DFT (PBE) gives the B3N2P (11-20) surface (P3m1, No. 156) (5.5 Å film) an electron affinity χ of 3.96 eV.